| formula | space group | case | theory | result |
|---|---|---|---|---|
| AlRuIn2O6 | #148 | - | WC | electronic density of states near the Fermi level (within about 0.2 eV) 0.402 states/eV per atom; electron spin polarization in an energy window around E_F -96.52 %; highest spin moment of any atom 0.754 Bohr magnetons |
| AlSeCl | #59 | pressurized to 1 GPa | GLLB-SC | calculated E_g 2.6 eV |